Simulation summary

Q: What does r2SCAN meta-GGA give for RbSbCl₂F₄ (C2/m, no. 12)?
A: The volume is 21.8 Å³ per atom.

Task: estimate the r2SCAN meta-GGA result for BaThO3 (P4/mbm).
Answer: density 7.52 g/cm³, energy above competing phases 44 meV/atom and cohesive energy 6.89 eV/atom
Experimentally, BaThO3 (phase not stated) has a density of 7.66 g/cm³.